Simulation summary

## Tl₂YGaCl₆ in R3̄, rhombohedral
r2SCAN+rVV10 results
principal EFG component Vzz at the Tl site: 6.43 ×10²¹ V/m²
EFG asymmetry parameter η at the Tl site: 0.00
principal EFG component Vzz at the Y site: 0.61 ×10²¹ V/m²
EFG asymmetry parameter η at the Y site: 0.00
principal EFG component Vzz at the Ga site: 1.56 ×10²¹ V/m²
EFG asymmetry parameter η at the Ga site: 0.00

## C2H3AgN6O2 in P21/c
r2SCAN+rVV10 results
principal EFG component Vzz at the Ag site: 13.2 ×10²¹ V/m²
EFG asymmetry parameter η at the Ag site: 0.96

## Fr₂Ag₂HfSe₄ in C222, orthorhombic
r2SCAN+rVV10 results
principal EFG component Vzz at the Se site: 10.9 ×10²¹ V/m²
EFG asymmetry parameter η at the Se site: 0.70

## Ca₈ZnCo₃Si₈O₂₈ in P4̄, tetragonal
r2SCAN+U results
principal EFG component Vzz at the Zn site: 1.18 ×10²¹ V/m²
EFG asymmetry parameter η at the Zn site: 0.00
magnitude of e²qQ/h at the Zn site: 3.48 MHz
highest Zn NQR frequency: 1.04 MHz

## Rb₂CuHgBr₅ in Cmc2₁, orthorhombic
r2SCAN+rVV10 results
principal EFG component Vzz at the Cu site: 3.52 ×10²¹ V/m²
EFG asymmetry parameter η at the Cu site: 0.63
magnitude of e²qQ/h at the Cu site: 18.7 MHz
highest Cu NQR frequency: 9.96 MHz

## Y2Si(PO4)2(P2O7) in P21212
r²SCAN results
principal EFG component Vzz at the Y site: 3.93 ×10²¹ V/m²
EFG asymmetry parameter η at the Y site: 0.62
principal EFG component Vzz at the Si site: -0.90 ×10²¹ V/m²
EFG asymmetry parameter η at the Si site: 0.60

## Nb₂FeIr₅ in Amm2, orthorhombic
r²SCAN results
principal EFG component Vzz at the Fe site: -5.52 ×10²¹ V/m²
EFG asymmetry parameter η at the Fe site: 0.47

## KPbGeBr₅ in C2/c, monoclinic
r2SCAN+rVV10 results
principal EFG component Vzz at the K site: 1.37 ×10²¹ V/m²
EFG asymmetry parameter η at the K site: 0.30
magnitude of e²qQ/h at the K site: 2.00 MHz
highest K NQR frequency: 1.01 MHz
principal EFG component Vzz at the Pb site: 19.2 ×10²¹ V/m²
EFG asymmetry parameter η at the Pb site: 0.36

## C₈H₇ClO in P2₁2₁2₁, orthorhombic
r2SCAN+rVV10 results
principal EFG component Vzz at the O site: -18.1 ×10²¹ V/m²
EFG asymmetry parameter η at the O site: 0.24
magnitude of e²qQ/h at the O site: 11.2 MHz
highest O NQR frequency: 3.32 MHz
principal EFG component Vzz at the Cl site: 34.5 ×10²¹ V/m²
EFG asymmetry parameter η at the Cl site: 0.14

## Gd₄NCl₅ in C2/m, monoclinic
r²SCAN results
principal EFG component Vzz at the N site: 1.43 ×10²¹ V/m²
EFG asymmetry parameter η at the N site: 0.92
magnitude of e²qQ/h at the N site: 0.708 MHz
highest N NQR frequency: 0.694 MHz

## Sr₅Sn₂P₆ in Pbam, orthorhombic
r2SCAN+rVV10 results
principal EFG component Vzz at the Sn site: -7.36 ×10²¹ V/m²
EFG asymmetry parameter η at the Sn site: 0.23

## CaAg₂Au₈ in C2/m, monoclinic
r²SCAN results
principal EFG component Vzz at the Ca site: 0.27 ×10²¹ V/m²
EFG asymmetry parameter η at the Ca site: 0.04
magnitude of e²qQ/h at the Ca site: 0.267 MHz
highest Ca NQR frequency: 0.057 MHz
principal EFG component Vzz at the Ag site: -1.46 ×10²¹ V/m²
EFG asymmetry parameter η at the Ag site: 0.44

## La₂Ag₃ in I4/mmm, tetragonal
r²SCAN results
principal EFG component Vzz at the La site: -4.77 ×10²¹ V/m²
EFG asymmetry parameter η at the La site: 0.00
magnitude of e²qQ/h at the La site: 23.8 MHz
highest La NQR frequency: 5.09 MHz

## Fe₄Ni in Fmmm, orthorhombic
r²SCAN results
principal EFG component Vzz at the Ni site: -1.73 ×10²¹ V/m²
EFG asymmetry parameter η at the Ni site: 0.27
magnitude of e²qQ/h at the Ni site: 6.79 MHz
highest Ni NQR frequency: 3.44 MHz

## Tl₃YCl₆ in C2, monoclinic
r2SCAN+rVV10 results
principal EFG component Vzz at the Y site: 0.77 ×10²¹ V/m²
EFG asymmetry parameter η at the Y site: 0.90

## La3MnSe6 in Cmc21
r2SCAN+rVV10 results
principal EFG component Vzz at the Mn site: -3.40 ×10²¹ V/m²
EFG asymmetry parameter η at the Mn site: 0.74
magnitude of e²qQ/h at the Mn site: 27.1 MHz
highest Mn NQR frequency: 7.50 MHz